[HSE06 + spin-orbit coupling] orthorhombic Ag2SnTeS2 [Cmc2_1, #36], conduction-band electrons: Seebeck coefficient at 900 K (doping 1e+18 per cm³) = -403 μV/K, Seebeck coefficient at 900 K (doping 1e+19 per cm³) = -218 μV/K, Seebeck coefficient at 900 K (doping 1e+20 per cm³) = -93 μV/K
[r²SCAN+U and HSE06] tetragonal CaFeO2 [P-42_1m, #113]: largest longitudinal e = 0.61 C/m², largest longitudinal d = 9.2 pC/N, largest shear d = 20.3 pC/N, size of hydrostatic d = 0.0 pC/N, largest longitudinal g = 77.1 mV m/N, largest thickness coupling k2 = 1.8 %
[r²SCAN+rVV10] BaZnCl4 [Pbcn]: rms displacement at 298 K (Cl, a) = 0.172 Å, rms displacement at 298 K (Cl, b) = 0.154 Å, rms displacement at 298 K (Cl, c) = 0.170 Å
[HSE06 + spin-orbit coupling] tetragonal indium vanadate (InVO4) [I4_1/amd, #141], conduction-band electrons: highest power factor over relaxation time (300 K) = 10 ×10¹⁰ W/(m K² s), highest power factor over relaxation time (600 K) = 25 ×10¹⁰ W/(m K² s), highest power factor over relaxation time (900 K) = 34 ×10¹⁰ W/(m K² s)
[PBEsol + spin-orbit coupling] hexagonal Zr5CuBi3 [P6_3/mcm, #193]: superconducting temperature at other mu star (0.10) = 0.00 K, superconducting temperature at other mu star (0.16) = 0.00 K
[DFT (r2SCAN)] CaLa2SnO6 [R-3] (remark: without LO-TO splitting): top optical phonon = 649 cm-1
[DFT (r2SCAN)] orthorhombic calcium plumbate (Ca2PbO4) [Pbam, #55]: isochoric specific heat at 298 K = 0.411 J/(g K)
[DFT (r2SCAN)] B33 HfPt [Cmcm]: vibrational free energy (50 K) = 20 meV/atom, vibrational free energy (100 K) = 14 meV/atom, vibrational free energy (200 K) = -12 meV/atom, vibrational free energy (298 K) = -50 meV/atom, vibrational free energy (600 K) = -210 meV/atom, vibrational free energy (1000 K) = -482 meV/atom